Calculated properties

With GGA-PBEsol, we obtain for AlBN2 [R3m, rhombohedral] (remark: doubtful: it includes the strain energy of another functional's geometry) an E_form of -1.05 eV per atom.

Calculations on ScInGaN3 [C2/c] with PET-OMat-S (machine-learned potential) yield an E_form of -0.51 eV per atom.

Calculations on TaNbVN3 [P-6m2, hexagonal] (ordered P-6m2 structure with 14% unlike-atom pairs) with RPBE (remark: doubtful: it includes the strain energy of another functional's geometry) yield an E_form of -1.14 eV per atom.

With PW91, we obtain for Li4H3O3Cl [P2_1/m, monoclinic] an E_form of -1.75 eV per atom.

With GGA-PBEsol, we obtain for Fe3Cu3Se4 [Cm, monoclinic] an E_form of 0.00 eV per atom.

Calculations on Ru2Co2NiSi10 [Cm, monoclinic] with GGA-PBEsol yield an E_form of -0.46 eV per atom.

With LDA, we obtain for ordered FeGe0.25Si0.75 [R3, rhombohedral] an E_form of -0.59 eV per atom.

With GGA-PBE, we obtain for CaMgAsI [Pmm2, orthorhombic] an E_form of -0.92 eV per atom.

When AuSn4 (phase not stated) is measured, the formation enthalpy is -9.25 kcal/mol (298.15 K). Calculations on eta-AuSn4 [Ccce, orthorhombic] with SCAN (remark: doubtful: it includes the strain energy of another functional's geometry) yield an E_form of -0.04 eV per atom.

With GGA-PBE, we obtain for ordered Zr0.25Ti0.75Si [Pm, monoclinic] an E_form of -0.79 eV per atom.

Calculations on Si3C2Ge [I-4m2] with LDA yield an E_form of 0.31 eV per atom.

Calculations on Pd3Ni3GeSi2 [P-6, hexagonal] with r²SCAN+rVV10 (remark: doubtful: it includes the strain energy of another functional's geometry) yield an E_form of -0.57 eV per atom.

With GGA-PBE, we obtain for NbZrSi2O8 [I-4m2] (remark: doubtful: it includes the strain energy of another functional's geometry) an E_form of -2.74 eV per atom.

Calculations on AuCrS2 [R-3m] with PW91 (remark: doubtful: it includes the strain energy of another functional's geometry) yield an E_form of -0.49 eV per atom.

Calculations on ordered GaAs0.5Sb0.5 [P3m1, trigonal] with PBE+D3 yield an E_form of -0.21 eV per atom.

With r²SCAN, we obtain for ordered AlSe0.25S0.75 [P-3m1, trigonal] (ordered P-3m1 structure with 0% unlike-atom pairs) (remark: doubtful: it includes the strain energy of another functional's geometry) an E_form of -0.97 eV per atom.